Task: estimate the rev-vdW-DF2 result for I in place of one Ti atom 3.1 Å below the Si/Ti-terminated TiSi(210) surface (axes b < c < a, I relaxes off the site) (remark: metastable, as a structure with a displaced host atom lies lower).
Answer: height of I above the clean surface's top atoms -2.35 Å, displacement of I from the lattice site 0.88 Å, distance from I to the nearest Ti 2.61 Å, distance from I to the nearest Si 2.66 Å, Bader charge of I -0.53 e and largest displacement of a host atom 1.05 Å